Calculated properties

Compound; System; Method; Remark; PDOS of cation plane 1 at the Fermi level [per eV per cation]; PDOS of cation plane 2 at the Fermi level [per eV per cation]; PDOS of cation plane 3 at the Fermi level [per eV per cation]; PDOS of cation plane 4 at the Fermi level [per eV per cation]; PDOS of cation plane 5 at the Fermi level [per eV per cation]; PDOS of cation plane 6 at the Fermi level [per eV per cation]
short-circuited TiN(111)/wz-Al0.67Sc0.33N(0001)/TiN(111) heterostructure with each electrode terminated by its Ti plane; 8 cation planes thick, ordered alloy with zigzag chains of the rarer cation, rock-salt TiN strained to fit the film, abrupt single-domain model, polarized from bottom to top, with one N vacancy in the layer of cation plane 6 from the bottom, one per 55 Å², neutral cell, planes counted from the interface that the polarization points away from; r²SCAN+rVV10; "not checked against measurements; the electrode is strained by up to 5.6%"; 0.048; 0.0080; 0.00085; 0.00016; 0.00014; 0.00075
a shorted capacitor of polar (Pca21) Hf0.5Zr0.5O2 (001) between Mo(110) electrodes; 8 cation planes thick, ordered alloy, bcc Mo strained to fit the film, abrupt single-domain model, polarization counted from cubic fluorite, with Zr in place of all the outermost cations at its top interface, polarized toward the top interface, planes counted from the interface that the polarization points away from; r²SCAN+rVV10; not checked against measurements; 0.078; 0.0041; 0.00021; 1.8e-05; 4e-05; 0.00054
a shorted capacitor of wurtzite Al0.67Sc0.33N (0001) between Pt(111) electrodes; 8 cation planes thick, ordered alloy with zigzag chains of the rarer cation, fcc Pt strained to fit the film, abrupt single-domain model, polarized from bottom to top, with one added H atom in the layer of cation plane 6 from the bottom, one per 55 Å², neutral cell, planes counted from the interface that the polarization points away from; r²SCAN+rVV10; not checked against measurements; 0.020; 0.0029; 0.00034; 8.2e-05; 0.00013; 0.00046
a shorted capacitor of polar (Pca21) Hf0.5Zr0.5O2 (001) between Nb(110) electrodes; 8 cation planes thick, ordered alloy, bcc Nb strained to fit the film, abrupt single-domain model, polarization counted from cubic fluorite, polarized from bottom to top, with one O moved from the film's outermost layer into the electrode at the top interface, one per 79 Å², neutral cell, planes counted from the interface that the polarization points away from; r²SCAN+rVV10; not checked against measurements; 0.14; 0.0085; 0.00076; 9e-05; 0.00016; 0.0019
shorted metal-ferroelectric-metal structure of Pca2_1 Hf0.5Zr0.5O2(001) with Ti-terminated TiN(111) as top and bottom electrodes; 8 cation planes thick, ordered alloy, rock-salt TiN strained to fit the film, abrupt single-domain model, polarization counted from cubic fluorite, with Zr in place of all the outermost cations at its top interface, polarized toward the top interface, planes counted from the interface that the polarization points away from; r²SCAN+rVV10; not checked against measurements; 0.24; 0.015; 0.0023; 0.00043; 0.0015; 0.016
shorted MIM capacitor with a wurtzite AlN(0001) dielectric and Al(111) electrodes; 8 cation planes thick, fcc Al strained to fit the film, abrupt single-domain model, polarized from bottom to top, with one N vacancy in the layer of cation plane 5 from the bottom, one per 58 Å², neutral cell, planes counted from the interface that the polarization points away from; r²SCAN+rVV10; "not checked against measurements; an electrode reconstructed"; 0.0036; 0.00035; 4.1e-05; 1.9e-05; 7.6e-05; 0.00037
short-circuited Ru(0001)/HfO2(111)/Ru(0001) capacitor with a polar Pca2_1 film; 6 cation planes thick, hcp Ru strained to fit the film, abrupt single-domain model, polarization counted from cubic fluorite, with 1/2 O added and 1/2 H added for each outermost cation at its top interface, polarized away from the top interface, planes counted from the interface that the polarization points away from; r²SCAN+rVV10; not checked against measurements; 0.016; 0.00077; 5.9e-05; 0.00029; 0.0053; 0.12
short-circuited Cu(001)/PbZr0.5Ti0.5O3(001)/Cu(001) capacitor with a tetragonal P4mm film; 16 cation planes thick, ending in (Zr,Ti)O2 below and PbO above, ordered alloy, fcc Cu strained to fit the film, single domain, polarized away from the top interface, planes counted from the interface that the polarization points away from; r²SCAN+rVV10; "not checked against measurements; an interface reacted"; 0.051; 0.018; 0.0016; 0.00052; 7.1e-05; 2e-05
short-circuited Ru(0001)/Hf0.5Zr0.5O2(111)/Ru(0001) capacitor with a polar Pca2_1 film; 6 cation planes thick, ordered alloy, hcp Ru strained to fit the film, abrupt single-domain model, polarization counted from cubic fluorite, with Al in place of the metal of the electrode's first plane at its top interface, polarized away from the top interface, planes counted from the interface that the polarization points away from; r²SCAN+rVV10; not checked against measurements; 0.048; 0.0025; 0.00017; 0.00037; 0.0065; 0.13